Computed values

Q: What does rVV10 give for a 2D form of Pt2Sn2S3Se5 [Pm, monoclinic] (2L)?
A: The cleavage energy E_cl is 0.41 J/m².

Task: estimate the optB88-vdW result for the CuAuLi4Sb2 (11-20) surface [R3m, rhombohedral] (film thickness 11.3 Å).
Answer: ionization potential (IP) 3.82 eV